MnCo (Pmma, No. 51), at 8 GPa; HSE12 (remark: without LO-TO splitting); highest zone-center phonon: 343 cm-1
lutetium tantalate (LuTaO4) (C2/m, No. 12); PET-OMat-S+D3(BJ) (machine-learned potential) (remark: without LO-TO splitting); highest zone-center phonon: 863 cm-1
Mg2Hg2ZnS5 (R3m), -1.5% biaxial strain in the (11-20) plane; HSE06 (remark: without LO-TO splitting); highest zone-center phonon: 401 cm-1
Ca2ScAuO6 (Fm-3m, No. 225); HSE06 (remark: without LO-TO splitting); highest zone-center phonon: 859 cm-1
Ti2Pt2Pd2InAl (P-4m2, No. 115); MACE-MPA-0 (machine-learned potential) (remark: doubtful: it relaxed to a cell whose proportions differ from the given one's by over 8%; without LO-TO splitting); highest zone-center phonon: 281 cm-1
Mg2Mn3O8 (P63mc, No. 186); r2SCAN (remark: doubtful: the cells may differ in a second way, such as a distortion that only some of them made, so their differences needn't come from the stated change; without LO-TO splitting); highest zone-center phonon: 736 cm-1
CaAgSeI (R-3m, No. 166); HSE06+D3 (remark: without LO-TO splitting); highest zone-center phonon: 238 cm-1
BiSO (I4/mmm, No. 139); PBEsol (remark: without LO-TO splitting); highest zone-center phonon: 506 cm-1
Heusler VNi2Ga; PET-OMat-S (machine-learned potential) (remark: without LO-TO splitting); highest zone-center phonon: 218 cm-1
K6O2S (P-31m, No. 162); PET-OMat-S (machine-learned potential) (remark: without LO-TO splitting); highest zone-center phonon: 277 cm-1
Y3Sb2Te (P-3m1, No. 164); PET-OMat-S (machine-learned potential) (remark: without LO-TO splitting); highest zone-center phonon: 172 cm-1
MoAl (P4/mmm, No. 123); HSE06 (remark: without LO-TO splitting); highest zone-center phonon: 349 cm-1